Simulation summary

Task: estimate the r2SCAN meta-GGA result for FeCoAl2 intermetallic in P4/mmm, tetragonal.
Answer: magnetization μ_0M (r2SCAN) 0.21 T

Task: estimate the r2SCAN meta-GGA result for Fe3Ni2 intermetallic in P4/mmm, tetragonal.
Answer: magnetization μ_0M (r2SCAN) 2.00 T

Q: What does r2SCAN meta-GGA give for Fe8Co intermetallic in I4/mmm, tetragonal?
A: The magnetization μ_0M (r2SCAN) is 2.58 T.

Q: What does r2SCAN meta-GGA give for Ru2MnAl intermetallic in Fm-3m, cubic?
A: The magnetization μ_0M (r2SCAN) is 0.00 T.

Q: What does r2SCAN meta-GGA give for W2FeB2 (tungsten iron boride) in P4/mbm, tetragonal?
A: The magnetization μ_0M (r2SCAN) is 0.00 T.

Task: estimate the r2SCAN meta-GGA result for FeCo10B3 (iron cobalt boride) in Fm-3m, cubic.
Answer: magnetization μ_0M (r2SCAN) 1.47 T

Task: estimate the r2SCAN meta-GGA result for L10 MnIr in P4/mmm.
Answer: magnetization μ_0M (r2SCAN) 0.00 T

Q: What does r2SCAN meta-GGA give for dicobalt boride in I4/mcm, tetragonal?
A: The magnetization μ_0M (r2SCAN) is 1.23 T, the magnetic anisotropy field μ₀H_K calculated self-consistently with r²SCAN is -4.2 T, the upper bound on (BH)_max from self-consistent r2SCAN is 0 kJ/m³ and the magnetic hardness parameter κ (self-consistent r2SCAN) is 0.00.

Q: What does r2SCAN meta-GGA give for Fe2Co3Ga intermetallic in P-3m1, trigonal?
A: The magnetization μ_0M (r2SCAN) is 1.70 T.

Task: estimate the r2SCAN meta-GGA result for Ta4MoFe intermetallic in P4/mmm, tetragonal.
Answer: magnetization μ_0M (r2SCAN) 0.00 T

Task: estimate the r2SCAN meta-GGA result for D023 MnPd3 in I4/mmm, tetragonal.
Answer: magnetization μ_0M (r2SCAN) 0.00 T

Q: What does r2SCAN meta-GGA give for SrFeC (strontium iron carbide) in P4/nmm, tetragonal?
A: The magnetization μ_0M (r2SCAN) is 0.00 T.

Task: estimate the r2SCAN meta-GGA result for ordered CoGa0.5Al0.5 in P4/mmm, tetragonal.
Answer: magnetization μ_0M (r2SCAN) 0.00 T

Q: What does r2SCAN meta-GGA give for Fe2Si in P-3m1?
A: The magnetization μ_0M (r2SCAN) is 0.00 T.

Q: What does r2SCAN meta-GGA give for Fe2ReAl intermetallic in Fm-3m, cubic?
A: The magnetization μ_0M (r2SCAN) is 0.00 T.

Task: estimate the r2SCAN meta-GGA result for FeAl2B2 (iron aluminum boride) in P4/mbm, tetragonal.
Answer: magnetization μ_0M (r2SCAN) 0.00 T